An O atom (bonded to 2 In and 2 Ga; 3.90 Å from the defect) at interstitial H (charge +1; as a hydroxyl; nearest metals In at 2.4 Å, Ga at 2.5 Å, In at 2.6 Å, Ga at 3.0 Å and Ga at 3.4 Å) in amorphous indium gallium oxide with an atomic In:Ga ratio of 1:5 was studied in DFT (r2SCAN) (remark: not checked against measurements; a learned potential made the glass; without the cell's charged background, about 0.2 eV higher per unit of positive charge; with the core hole its sign may differ), where its initial-state oxygen 1s core-electron binding energy minus its mean value in the film without defects equals 0.48 eV and its O 1s binding energy shift in the initial-state approximation, relative to the same atom without the defect equals 0.30 eV.
Within scalar-relativistic Hartree-Fock, an isolated pair of neutral Ir and Tl atoms (lowest electronic state found, head-on collision, by centre-of-mass energy) (remark: not checked against measurements) is found to have a distance of closest approach at 300 eV of 1.044 angstrom, a distance of closest approach at 1000 eV of 0.793 angstrom and a distance of closest approach at 3000 eV of 0.597 angstrom.
the gas-phase dissociation NbCl5(PH3)⁺ (in loosely held pieces) → NbCl5 + PH3⁺ was studied in ωB97M-V//ωB97X-D3(BJ) (remark: not checked against measurements; DFT may falsely share the charge between the ion's pieces), where its dissociation energy D_0 equals 1.09 eV.
initially bare Rh(100), after adsorbing 3.5 O per nm² (1.15 nm² cell) was studied in r²SCAN+rVV10 (remark: its electronic state is in doubt; this method missed its lab check on level shifts), where its electronic work function equals 5.52 eV and its change in surface work function compared with the surface before modification equals 0.32 eV.
the gas-phase dissociative ionization e⁻ + AlMe(CF3) → AlMe⁺ + CF3 + 2 e⁻ was studied in B2GP-PLYP-D3(BJ)//ωB97X-D3(BJ) (remark: not checked against measurements), where its 0 K thermochemical limit for the reaction equals 9.52 eV.
The reaction O-H* + InCp → O-In* + CpH (InCp = (cyclopentadienyl)indium) on non-crystalline Al2O3 with 7.2 surface OH groups per square nanometer (lateral cell area 1.11 nm², under 10 Pa of gas) was studied in transition-state theory on ωB97M-V//r²SCAN+rVV10 (remark: r2SCAN+rVV10 missed its lab check on sticking probabilities; one patch of a glass that a learned potential made; the adsorbed molecule has a nearly broken bond; the slab has a lower form), where its log10 of the net rate per site in s⁻¹ at 150 °C, for this reaction in the absence of competing ones equals 0.3, its log10 of the net rate per site in s⁻¹ at 250 °C, for this reaction in the absence of competing ones equals 0.3, its log10 of the net rate per site in s⁻¹ at 350 °C, for this reaction in the absence of competing ones equals 0.4 and its log10 of the net rate per site in s⁻¹ at 450 °C, for this reaction in the absence of competing ones equals 0.4.
Within HSE06 on r²SCAN geometries, a Ga atom (neighbours O at 1.80, 1.90 and 1.91 Å; H at 1.92 Å; nearest metal Ga at 2.77 Å; 1.62 Å from the defect) with the most spin in its sphere at an O vacancy holding one H (charge 0; as H on metal; the missing O was bonded to 4 Ga; nearest metals Ga at 1.6 Å, Ga at 2.0 Å, Ga at 2.2 Å, Ga at 2.2 Å and Ga at 3.3 Å) in amorphous Ga2O3 (remark: not checked against measurements; a learned potential made the glass; it may ionize in a larger cell; this method's Ga and In couplings were 30 to 70% too small in two measured radicals; the isotropic part lacks core polarization; this form is never the stable one in HSE06) is found to have an isotropic component of the ⁶⁹Ga hyperfine coupling tensor of 2010 MHz, a ⁶⁹Ga hyperfine tensor principal component with the smallest absolute value of 1951 MHz, an intermediate-magnitude principal component of the gallium-69 hyperfine interaction of 1952 MHz and a principal ⁶⁹Ga HFCC (largest in magnitude) of 2128 MHz.
cyclo[C(CC)CCH(O)CHCHCH] adsorbed on Mo(111) was studied in rev-vdW-DF2, where its net charge of the adsorbed species by Bader analysis equals -2.76 e, its work-function difference between the surface with and without the adsorbate, one adsorbate per 1.2 nm² equals -0.06 eV and its ω_max of the adsorbate (harmonic) equals 3099 cm⁻¹.
The reaction Si-O + HF → Si-F + H-O of one molecule with one Si-O bond in glassy Al2SiO5 (for a representative 1.7 Å bond between the Si under attack (bound to 4 O) and the leaving-group O (bound to 2 Si and 1 Al, at 92° and 139° to the bond)) was studied in transition-state theory on r²SCAN+rVV10 (remark: not checked against measurements; a learned potential made the glass; other bonds change too; the search is unsure in glasses with a metal; includes the molecule's move from another atom, where it may react more easily; no tunnelling or back reaction), where its log10(k/s⁻¹) at 400 °C, with the molecule already next to the bond equals 3.1 and its log10(k/s⁻¹) at 900 °C, with the molecule already next to the bond equals 7.5.
An ordered alloy with Mg substituting for 1 of 16 Si atoms in elemental silicon (Si) in Fd-3m, No. 227 (cell formula Si15Mg, SG F-43m, charge 0, tensile axis [111], other σ_ij = 0) was studied in RPBE, where its true stress at 1% elongation equals 0.96 GPa, its true stress at 2.5% elongation equals 2.27 GPa, its true stress at 5% elongation equals 4.47 GPa, its true stress at 7.5% elongation equals 7.19 GPa, its true stress at 10% elongation equals 9.76 GPa and its true stress at 12.5% elongation equals 11.8 GPa.
Hf(NEt2)4 adsorbed on bare β-Mo2N(001) (adsorbed without dissociation, 0.69/nm²) was studied in rev-vdW-DF2 (remark: the surface is metastable, as it has a lower form), where its minimum Hf-Mo distance between adsorbate Hf and surface Mo equals 2.97 angstrom.
the gas-phase reaction Ge(OiPr)4 → GeH(OiPr)3 + Me2CO was studied in transition-state theory on PBE0-D3(BJ) (remark: not checked against measurements), where its base-10 logarithm of the high-pressure limiting rate constant (in s⁻¹) at 200 °C equals -12.8, its base-10 logarithm of the high-pressure limiting rate constant (in s⁻¹) at 300 °C equals -8.2 and its base-10 logarithm of the high-pressure limiting rate constant (in s⁻¹) at 400 °C equals -5.0.
The CTB on (111) in beryllium selenide (BeSe) in F-43m, No. 216 (rotational twin, periodic images 36 Å apart) was studied in TASK on r²SCAN geometries (remark: not checked against measurements; a shift away from the gap comes only from the repetition), where its theoretical decrease in band gap equals -0.045 eV, its valence band maximum relative to that of the perfect crystal equals 0.008 eV and its conduction-band-edge shift with respect to the defect-free crystal, ΔE_CBM equals 0.053 eV.
Within PBEsol + Boltzmann transport, B2 rhodium aluminide (remark: the same calculation in r2SCAN missed its lab check) is found to have an EMFP at 295 K (ρλ product / phonon-limited resistivity) of 40.0 nm and a current-weighted average mean free path of electrons at 295 K of 57.2 nm.
a pseudomorphic Nb overlayer on clean TiN(100) (2 monolayers) was studied in r²SCAN+rVV10, where its electronic work function (EWF) equals 4.39 eV, its nearest-neighbour distance between first-layer atoms and substrate N atoms equals 2.16 angstrom, its Bader atomic charge averaged over the first layer equals 0.36 e, its unsigned Hirshfeld spin moment per atom in the outermost layer equals 0.00 μB and its first moment of the top layer's d-projected DOS relative to E_F equals 0.78 eV.
An O atom (bonded to 2 Si at 1.61 to 1.62 Å with an angle of 135°; 3.0 Å from the defect's centre; 3.1 Å into the amorphous SiO2 from the interface) at an O vacancy with added 2 F (charge 0; 0.4 Å into the amorphous SiO2 from the interface) in a stack of Si(001)–SiO2 interface model 2 was studied in PBEsol ΔSCF on HSE06 geometries (remark: atoms' shifts narrowly missed their lab check; one small model of the interface), where its O 1s core-level shift (CLS) referenced to the same atom in the defect-free cell equals 0.24 eV, its O 1s initial-state shift referenced to the same atom without the defect equals 0.09 eV and its final-state relaxation contribution to the O 1s BE shift vs. the same atom with no defect equals 0.15 eV.
the reaction HCOOH* → HCO* + OH* on Ru(0001) precovered with 1.9 (EtCp) per nm² (surface cell area 1.59 nm²) was studied in RPBE//rev-vdW-DF2 (remark: not checked against measurements; an adsorbed state may be short-lived), where its reaction energy with each species adsorbed separately equals 0.26 eV.
Within ωB97M-V//ωB97X-D3(BJ), gaseous LaHEt (name: ethylhydridolanthanum) (remark: not checked against measurements) is found to have an adiabatic ionisation energy of 5.00 eV.
An O atom (bonded to 2 In and 1 Zn; 3.10 Å from the defect) at interstitial H (charge +1; as a hydroxyl; nearest metals Zn at 2.6 Å, Zn at 2.6 Å, In at 2.8 Å, In at 2.9 Å and Ga at 3.2 Å) in low-density a-InGaZnO4 model with ρ = 5.24 g·cm⁻³ was studied in DFT (r2SCAN) (remark: not checked against measurements; a learned potential made the glass; without the cell's charged background, about 0.2 eV higher per unit of positive charge; with the core hole its sign may differ), where its initial-state oxygen 1s core-electron binding energy minus its mean value in the film without defects equals -0.12 eV and its O 1s binding energy shift in the initial-state approximation, relative to the same atom without the defect equals -0.06 eV.
Within rev-vdW-DF2//r²SCAN+rVV10, the reaction MoO2Cl2 → MoO2Cl* + Cl* at a full inhibitor layer of acetic acid (bound by AcOH → C2H3O2* + ½ H2; 6.8 per nm²) on bare Co(0001) (1.47 nm² cell) (remark: not checked against measurements; the top may be a constrained point on the way into the layer) is found to have an E_TS relative to the separated reactants of 0.55 eV.
A surface Co atom (bonded to 7 Si, and to O of the adsorbate; 0.6 Å below the adsorbate-free surface's top heavy atom) beside reacted H2O2 (split into OH (on Si) and OH (on Co and Si)) on bare CoSi2(111), ending in a Si-Co-Si trilayer (coverage 0.91 per nm²) was studied in RPBE ΔSCF on r²SCAN+rVV10 geometries (remark: its lab check passed, but had no case like this; other products may be lower), where its binding energy offset of the cobalt 2p3/2 photoemission peak from the substrate's own peak equals -0.31 eV.
Within ωB97X-D3(BJ), gaseous CoMe(CO)3 (name: tricarbonyl(methyl)cobalt) (remark: a ground state's spin is unsure) is found to have a Co partial atomic charge (Hirshfeld) of 0.00 e, a total Hirshfeld charge of the methyl group of -0.12 e, a lowest carbonyl ligand Hirshfeld charge q(CO) of 0.01 e and a max. signed Hirshfeld charge on one CO ligand of 0.05 e.
Within PBE0-D3(BJ)//ωB97X-D3(BJ), gaseous TeO2F (name: fluorodioxotellurium) (remark: not checked against measurements) is found to have an IP_vert of 11.04 eV, an IP_ad (cation rearranges during geometry optimization) of 9.98 eV, a vertical first electron affinity of 3.83 eV and a vertical detachment energy (VDE) of the anion of 4.30 eV.
a polar o-phase (Pca21) HfO2 (001) film with 2 layers of metal ions and vacuum on both sides (bare slab, polar direction along c, face labels follow the polarization of the bulk-truncated structure) was studied in LDA on r²SCAN+rVV10 geometries (remark: not checked against measurements; the film left that phase as it relaxed, and what it became depends on the search), where its surface excess energy per unit area relative to the parent crystal, averaged over both sides equals 1.656 J/m^2, its relative energy ΔE referenced to monoclinic P21/c bulk equals 1402.4 meV per cation and its vacuum level offset ΔE_vac (positive polar face minus negative polar face) equals 0.00 eV.